Compound, Symmetry, Theory, Result
rhombohedral Ba₂Pd₆AlSb, "R3̄m, #166", PBEsol, single-crystal elastic constant C33 106.7 GPa; single-crystal elastic constant C44 7.99 GPa; Voigt-Reuss-Hill Poisson ratio ν_VRH 0.415; longitudinal sound velocity vl (polycrystalline) 3.650 km/s; isotropic aggregate VS 1.393 km/s; θD from elastic constants 165.9 K
NbW4Mo5, P4/mmm, PBEsol, single-crystal elastic constant C33 509.9 GPa; single-crystal elastic constant C44 119.8 GPa; Voigt-Reuss-Hill Poisson ratio ν_VRH 0.294; longitudinal sound velocity vl (polycrystalline) 5.822 km/s; isotropic aggregate VS 3.143 km/s; θD from elastic constants 417.4 K
tetragonal HfZrGa₂, "I4̄m2, #119", PBEsol, single-crystal elastic constant C33 286.5 GPa; single-crystal elastic constant C44 66.41 GPa; Voigt-Reuss-Hill Poisson ratio ν_VRH 0.237; longitudinal sound velocity vl (polycrystalline) 5.090 km/s; isotropic aggregate VS 2.986 km/s; θD from elastic constants 373.2 K
tetragonal Zr₂Ge, "P4/nmm, #129", PBEsol, single-crystal elastic constant C33 279.1 GPa; single-crystal elastic constant C44 70.56 GPa; Voigt-Reuss-Hill Poisson ratio ν_VRH 0.287
tetragonal Zr₈Au, "I4/mmm, #139", PBEsol, single-crystal elastic constant C33 110.8 GPa; single-crystal elastic constant C44 46.05 GPa; Voigt-Reuss-Hill Poisson ratio ν_VRH 0.400; longitudinal sound velocity vl (polycrystalline) 4.103 km/s; isotropic aggregate VS 1.674 km/s; θD from elastic constants 203.3 K
rhombohedral Ca₃SiN₃, "R3̄, #148", PBEsol, single-crystal elastic constant C33 141.8 GPa; single-crystal elastic constant C44 61.24 GPa; ω_max(Γ) of the simulation cell 718.5 cm^-1; Voigt-Reuss-Hill Poisson ratio ν_VRH 0.230; longitudinal sound velocity vl (polycrystalline) 7.544 km/s; isotropic aggregate VS 4.466 km/s
tetragonal La₅In₃, "I4/mcm, #140", PBEsol, single-crystal elastic constant C33 59.09 GPa; single-crystal elastic constant C44 11.77 GPa; Voigt-Reuss-Hill Poisson ratio ν_VRH 0.343; longitudinal sound velocity vl (polycrystalline) 3.082 km/s; isotropic aggregate VS 1.507 km/s; θD from elastic constants 160.4 K
trigonal HfTiNbN₃, "P3m1, #156", PBEsol, single-crystal elastic constant C33 470.2 GPa; single-crystal elastic constant C44 222.6 GPa; Voigt-Reuss-Hill Poisson ratio ν_VRH 0.256; longitudinal sound velocity vl (polycrystalline) 7.428 km/s; isotropic aggregate VS 4.257 km/s; θD from elastic constants 644.4 K
trigonal LaAlGe₂, "P3̄m1, #164", HSEsol, single-crystal elastic constant C33 127.2 GPa; single-crystal elastic constant C44 53.81 GPa; Voigt-Reuss-Hill Poisson ratio ν_VRH 0.300; longitudinal sound velocity vl (polycrystalline) 4.628 km/s; isotropic aggregate VS 2.474 km/s; θD from elastic constants 292.1 K
RbMgAgTe2, I-4m2, SOGGA, single-crystal elastic constant C33 35.90 GPa; single-crystal elastic constant C44 8.95 GPa; Voigt-Reuss-Hill Poisson ratio ν_VRH 0.289; longitudinal sound velocity vl (polycrystalline) 2.748 km/s; isotropic aggregate VS 1.496 km/s; θD from elastic constants 159.3 K
rhombohedral La₆RhCo, "R3̄, #148", PBEsol, single-crystal elastic constant C33 63.63 GPa; single-crystal elastic constant C44 13.22 GPa; Voigt-Reuss-Hill Poisson ratio ν_VRH 0.324; longitudinal sound velocity vl (polycrystalline) 2.916 km/s; isotropic aggregate VS 1.487 km/s; θD from elastic constants 156.3 K
Ta3Ni2, I4/mmm, PBEsol, single-crystal elastic constant C33 283.4 GPa; single-crystal elastic constant C44 100.9 GPa; Voigt-Reuss-Hill Poisson ratio ν_VRH 0.373